First-principles data

cubic caesium lead fluoride was studied in hybrid DFT (HSE06), where its calculated direct band gap equals 3.71 eV.
rock-salt baria was studied in DFT (r2SCAN), where its calculated direct band gap equals 2.38 eV. When it is measured, the smallest direct gap is 3.98 eV (NaCl type, single crystal, 2 K, direct gap at X point).